Crystal & Symmetry & System & Method & Remark & Ionization energy [eV] \\
\hline
ecandrewsite (TiZnO3) & - & (0001) slab, 9.2 Å film & PBEsol & - & 6.50 \\
ilmenite-type ZnGeO3 & R-3 & (11-20) surface, 10.0 Å film & r²SCAN+D3(BJ) & doubtful: the cells may differ in a second way, such as a distortion that only some of them made, so their differences needn't come from the stated change & 7.52 \\
Ge2SSe & - & two-dimensional structure & HSE06@PBE & - & 4.43 \\
W2S3Se & - & two-dimensional structure & revPBE & doubtful & 5.16 \\
BN & No. 187 & two-dimensional structure, 3 layers & r²SCAN+rVV10 & - & 6.02 \\
2H-WTe2 & No. 194 & two-dimensional structure, 2 layers & rev-vdW-DF2 & - & 4.83 \\
PtSnS2Se2 & No. 6 & two-dimensional structure, 3 layers & rev-vdW-DF2 & doubtful & 6.21 \\
PtZrS2Se2 & No. 6 & two-dimensional structure, 2 layers & rev-vdW-DF2 & doubtful & 6.03 \\